- Al at the Ir Σ3 (112)[1-10] symmetric tilt GB (fcc), solute coverage of one atom per 0.72 nm²: r²SCAN (remark: this method missed its lab check) segregation energy from a substitutional site in bulk Ir (negative if bound) (most stable site) -0.08 eV